Simulation summary

1. monoclinic Ga2Cu2Ba3 [C2/m]: r²SCAN ρ × λ (worst axis) 46.4 ×10⁻¹⁶ Ω m²
2. tetragonal AlPd12Hf3 [P4/mmm]: r²SCAN modulus of elasticity in shear 88.4 GPa, Young's modulus 230 GPa, Poisson ratio (ν) 0.30, calculated density 12.3 g/cm^3, modulus of hydrostatic compression 191 GPa, Ranganathan–Ostoja-Starzewski anisotropy index 0.34
3. SrCuAg [P-6m2]: r²SCAN (remark: metallic, and in good metals electrons carry most of the heat) carrier thermal conductivity at 300 K according to the Wiedemann–Franz law 86 W/mK, bulk/shear modulus ratio 2.35, longitudinal wave speed c_L 3.53 km s⁻¹, transverse sound velocity 1.84 km s⁻¹, mean acoustic wave velocity 2.06 km s⁻¹, Debye temperature (Θ_D) 211 K, κ_L,min 0.48 W/mK
4. TlHg2Cl4 [P1]: r²SCAN+rVV10 shortest Hg–Cl bond length 2.40 Å, shortest Tl–Cl bond length 3.07 Å